Computed values

clean Ta(110), ordered monolayer of the alkyne C12H5F17 (R-C≡CH → RCC* + ½ H2, R = 1H,1H,2H,2H-perfluorodecyl), Γ = 3.26 molecules nm⁻², 1/cell
functional: rev-vdW-DF2
remark: this kind of calculation missed its lab check; such tilts were far too large
off-normal tilt of the molecular chains: 32 deg

Ni3Si (nickel silicide) in Pm-3m, Os_i migration
functional: r2SCAN meta-GGA
net Bader charge of the Os atom in the transition state: -1.17 e
transition-state osmium magnetic moment: 0 μ_B
defect relaxation volume in the saddle-point configuration: 27.8 Å³
nearest osmium-nickel distance at the transition state: 2.21 Å
nearest osmium-silicon distance at the transition state: 2.26 Å

amorphous In-Ga-Zn oxide (In:Ga:Zn = 1:2:1), O atom (neighbours Ga at 1.82 Å (which has 4 O), Ga at 1.87 Å (4 O), In at 2.27 Å (6 O); 2.66 Å from the defect) at an O vacancy (charge +2; the missing O was bonded to 2 Ga and 1 Zn; nearest metals Ga at 2.5 Å, Zn at 2.7 Å, Ga at 2.7 Å, Ga at 2.9 Å and Ga at 3.1 Å), 1 eV broadening, energy scale calibrated to ZnO's measured peak
functional: r²SCAN with half a core hole
remark: such values missed their lab check; a learned potential made the glass
O K-edge onset energy (σ = 0.25 Mb): 532.43 eV
O K-edge XAS centroid (528–548 eV): 538.56 eV
O K-edge XAS peak position (1st of 2 peaks): 534.2 eV
O K-edge absorption peak energy (2nd of 2 peaks): 537.3 eV

AlN (aluminum nitride), Be atom occupying an Al lattice site adjacent to a N vacancy, charge -1, spin 1/2, about Cs symmetry, nucleus: Al with 3 N at 1.90 to 1.91 Å, with the most spin
functional: HSE06 hybrid DFT
remark: the isotropic part lacks core polarization
isotropic ²⁷Al HFCC: 451 MHz
²⁷Al anisotropic hyperfine constant b (A∥ = a + 2b): 24.5 MHz

alpha-Al2O3 in R-3c, Mg atom occupying an Al lattice site adjacent to a N atom occupying an O lattice site, charge 0, spin 1, about C1 symmetry, nucleus: Al with 5 O at 1.80 to 1.94 Å and 1 N at 2.25 Å, 2.25 Å from the atom with the most spin
functional: r²SCAN on HSE06 geometries
remark: the isotropic part lacks core polarization
isotropic ²⁷Al HFCC: -9.67 MHz
²⁷Al anisotropic hyperfine constant b (A∥ = a + 2b): 2.03 MHz

amorphous 1:1:4 indium-gallium-zinc oxide, O atom (bonded to 1 In, 1 Ga and 1 Zn; 3.42 Å from the defect) at interstitial H (charge -1; as a hydroxyl; nearest metals Zn at 2.4 Å, Ga at 2.6 Å, Zn at 2.6 Å, Ga at 2.7 Å and Zn at 2.8 Å)
functional: r2SCAN meta-GGA
remark: not checked against measurements; a learned potential made the glass; the structure isn't a minimum in HSE06; it may ionize in a larger cell; metals trap two of the electrons, and in HSE06 such forms are almost never as stable as charge +1; includes a lasting rearrangement of the glass; without the cell's charged background, about 0.2 eV higher per unit of positive charge; with the core hole its sign may differ
ΔEB(O 1s, initial state) with respect to the pristine-film O average: 0.04 eV
initial-state O 1s core-level shift (CLS) from the same atom's binding energy in the pristine structure: -0.29 eV

(0001)-oriented 4H-SiC in which every outermost silicon atom carries one hydrogen atom, etch step (*C)2SiF2 + HF(g) → (*C)SiF3 + *CH (HF breaking the Si-C back bond; once the site has reacted with 1 HF), computational cell spanning 0.98 nm² in the surface plane
functional: HSE06-D3(BJ)//r²SCAN+rVV10
remark: on the hexagonally stacked one of this polytype's two terraces; other bonds change too
calculated band gap of the thin slab with adsorbed products, including surface states: 3.42 eV

Ru/Si-terminated CsCl-type RuSi(110) precovered with 10.3 Si per nm², with NH2 adsorbed, 0.97 nm² of surface per periodic cell
functional: rev-vdW-DF2
remark: this method missed its lab check on clean surfaces
formation energy w.r.t. NH3(g) + H2(g): -0.69 eV
adsorption energy difference from the bare surface (positive if weaker): -0.39 eV

bilayer of GaSe-type GaInS2 (S-In-Ga-S from the bottom) on PtSe2 sliding from AbC AbbA to AbC BccB stacking, stacking notation starts at the bottom, capitals mark anions, common in-plane lattice imposed on the layers
functional: r²SCAN+rVV10
remark: not checked against measurements
lattice constant: 3.698 Å
equi-biaxial in-plane strain ε∥ in PtSe2: 0.30 %
biaxial strain of the GaSe-type GaInS2 (S-In-Ga-S from the bottom) layer: -0.31 %
magnitude of the electrostatic potential step across a lone GaSe-type GaInS2 layer on this lattice: 0.418 V
change in the vacuum-to-vacuum electric potential difference, top minus bottom: -73.9 mV
switchable 2D polarisation (half the magnitude of the change in vertical dipole per unit area): 0.327 pC/m

a-InGaO (In:Ga = 1:2), Ga atom (bonded to 5 O at 1.81 to 2.03 Å), no defects, quench #8
functional: r2SCAN meta-GGA
remark: such values missed their lab check; a learned potential made the glass
⁷¹Ga quadrupole coupling constant (C_Q): -23.9 MHz
η (EFG): 0.66

Ni(CO)4 adsorbed on Ni-terminated δ-Ni2Si(100) (axes b < a < c) precovered with 22.9 Ni per nm², 1.05 nm² cell
functional: rev-vdW-DF2
remark: it may split as it lands
Bader charge on the adsorbate (net): -1.20 e
work function change upon adsorption, ΔΦ: 0.45 eV
largest harmonic frequency of the adsorbed species: 2056 cm⁻¹

amorphous 2:3:1 indium-gallium-zinc oxide, O atom (neighbours Ga at 1.95 Å (which has 5 O), In at 2.18 Å (6 O), In at 2.18 Å (6 O), In at 2.32 Å (5 O)), pristine, quenched model 4, 1 eV broadening, energies calibrated against the measured ZnO peak
functional: r²SCAN with half a core hole
remark: such values missed their lab check; a learned potential made the glass
O K-edge onset energy (σ = 0.25 Mb): 531.76 eV
O K-edge XAS centroid (528–548 eV): 538.80 eV
O K-edge XAS peak position (1st of 4 peaks): 533.3 eV
O K-edge absorption peak energy (2nd of 4 peaks): 537.3 eV
energy position of peak 3 of 4 in the O K-edge absorption spectrum: 539.1 eV
location of the 4th of 4 maxima in the O K-edge absorption cross-section: 544.2 eV

WSi2 (tungsten silicide), step running along the [1-11] direction on the (110) facet, C11b-type, (4 3 -1) vicinal surface, terrace width 13.7 Å, unreconstructed one-layer-high step, edge termination most stable in PBEsol at mid-range μ, lowest-coordinated Si with CN = 5, stoichiometric step
functional: LDA on rescaled PBEsol geometries
remark: such dipoles came out smaller than the few measured ones
step dipole moment per repeat unit (positive when it reduces the work function): -0.146 D

amorphous In-Ga-Zn oxide (In:Ga:Zn = 2:1:3), O atom (bonded to 2 In and 1 Zn; 2.82 Å from the defect) at interstitial H (charge -1; as a hydroxyl; nearest metals Zn at 2.1 Å, Zn at 2.3 Å, Zn at 2.4 Å, In at 2.5 Å and In at 2.7 Å)
functional: r2SCAN meta-GGA
remark: not checked against measurements; a learned potential made the glass; the structure isn't a minimum in HSE06; metals trap two of the electrons, and in HSE06 such forms are almost never as stable as charge +1; includes a lasting rearrangement of the glass; without the cell's charged background, about 0.2 eV higher per unit of positive charge; with the core hole its sign may differ
ΔEB(O 1s, initial state) with respect to the pristine-film O average: 0.15 eV
initial-state O 1s core-level shift (CLS) from the same atom's binding energy in the pristine structure: 0.18 eV

nitrogen interstitial near the heterointerface of an amorphous Al2O3 film on amorphous InGaZnO4, 1.1 Å into the amorphous InGaZnO4 from interface 1, bonded to 1 Ga + 2 O at charge +3, bonded to 1 Al + 1 Ga + 1 O + 1 Zn at charge -1
functional: TASK
remark: one site in one model; a metastable level in HSE06; the same calculation in HSE06 missed its lab check
ε(+2/+1) − E_VBM, a-InGaZnO4: 1.09 eV

initially bare MgO(100) after substitution of 5.7 O/nm² by S, reaction O(surface) + H2S(g) → S(surface) + H2O(g), simulation cell with a 1.41 nm² cross-section parallel to the surface
functional: RPBE//r²SCAN+rVV10
remark: not checked against measurements; a rebuilt layer, which a real surface needn't reach
ΔEr averaged over coverage from 0 to this value: 0.63 eV
ΔEr averaged over the coverage interval starting at 2.8 nm⁻² and ending at this coverage: 0.85 eV